First-principles data

formula & system & theory & shortest I_ads–Cu_surf bond distance [Å] \\
\hline
atomic I adsorbed on bare Cu(111) & coverage 1.14 per nm² & rev-vdW-DF2 & 2.68 \\